| crystal | space group | method | result |
|---|---|---|---|
| orthorhombic AuPd2Ca2 | #71 | r²SCAN | ρ 7.55 g cm⁻³; energy relative to the most stable decomposition products 8 meV atom⁻¹; cohesive energy E_c 3.92 eV/atom; DOS(E_F) 0.30 per eV per atom |
| tetragonal Pd4Na3P | #123 | r²SCAN | ρ 4.66 g cm⁻³; cohesive energy E_c 3.05 eV/atom; DOS(E_F) 0.309 per eV per atom |